Crystal & Symmetry & System & Theory & Remark & Result \\
\hline
Al2BP2As & I-4m2 & (100) surface, 5.5 Å film & DFT-PBEsol & doubtful & work function 5.1 eV \\
YScAgZn & F-43m & (110) surface, film thickness 9.8 Å & DFT-r2SCAN & - & surface energy 1.2 J/m² \\